Computed values

MACE-MPA-0 (machine-learned potential) gives CoZrP2 in P4/nmm (+2% uniaxial strain along [001]) (remark: without LO-TO splitting) a highest phonon wavenumber at q = 0 (without LO–TO splitting) of 360 cm^-1.
PET-OMAD-S (machine-learned potential) predicts that Li2Sn in Fm-3m (remark: without LO-TO splitting) has a highest phonon wavenumber at q = 0 (without LO–TO splitting) of 272 cm^-1.